Simulation summary

| formula | symmetry | method | result |
|---|---|---|---|
| Li3PtRh3O8 (lithium platinum rhodium oxide) | R-3m | HSE06 hybrid DFT | theoretical band gap E_g 3.29 eV |
| Sc2ZrSe4 | C2/m | r2SCAN meta-GGA | absorptive part of the interband relative permittivity at 0.5 eV 16; absorptive part of the interband relative permittivity at 0.75 eV 23; absorptive part of the interband relative permittivity at 1 eV 18; absorptive part of the interband relative permittivity at 1.25 eV 14; absorptive part of the interband relative permittivity at 1.5 eV 8.1; absorptive part of the interband relative permittivity at 2 eV 3.9 |
| Y3Al11 | Immm | r2SCAN meta-GGA | d_NN(Al–Al) 2.58 angstrom; Y–Al nearest-neighbor distance 3.12 angstrom |
| Ca2NbMoO6 (calcium niobium molybdenum oxide) | C2/m | r²SCAN+U | effective hole mass along a direction tilted 12° from the normal to the b–c plane 2.3 m_0; effective hole mass parallel to b 5.8 m_0; hole effective mass m_h* at 12° from [001] 6.3 m_0 |
| Fe4GeO8 | C2/m | r²SCAN+U shifted to the HSE06 gap | long-wavelength refractive index 2.11; ε_∞ 4.46; index of refraction at 589 nm 2.20; Δn (long-wavelength limit) 0.103; birefringence at a wavelength of 589 nm 0.108; ν_d 16 |
| RbPH2Cl8 | P-1 | r²SCAN+rVV10 shifted to the HSE06 gap | refractive index at 589 nm in a direction 41° from the a axis 1.76; principal refractive index at 589 nm (29° from b) 1.77; n(589 nm) at 25° from c 1.82 |
| C4H17MnN3O10S | P-1 | r²SCAN+U+rVV10 shifted to the HSE06 gap | long-wavelength refractive index 1.59; ε_∞ 2.52; index of refraction at 589 nm 1.61; Δn (long-wavelength limit) 0.181; birefringence at a wavelength of 589 nm 0.211; ν_d 29 |
| Ca2AuSi (calcium gold silicide) | P21/m | r2SCAN meta-GGA | unscreened Drude ħω_p 2.64 eV; smallest principal value of unscreened ħω_p 1.65 eV; energy of the lowest plasmon mode 11.77 eV; plasmonic FOM (−Re ε/Im ε) at 633 nm 0.25; solar absorptance α_s (opaque) 50 %; VLT (10 nm film) 38 % |
| CeU3Pu2N6 | C2/m | r2SCAN meta-GGA | saturation magnetization 0.28 T; spin polarisation at the Fermi level 39 % |
| Pt-In-Bi compound Pt2InBi2 | P21/m | r2SCAN meta-GGA | real part of the relative permittivity at 633 nm -6.1; imaginary relative permittivity (2nk) at 633 nm 21 |
| Sb4Te3Se3 | Cm | r²SCAN+rVV10 | modulus of rigidity 20.1 GPa; modulus of elasticity in tension 49.8 GPa; transverse contraction ratio 0.24; D_calc 6.11 g/cm³; bulk modulus −V(∂P/∂V) 28.6 GPa; universal anisotropic index 1.7 |
| Y3Si2O6Cl5 | C2/m | r2SCAN meta-GGA | E_f -3.08 eV per atom |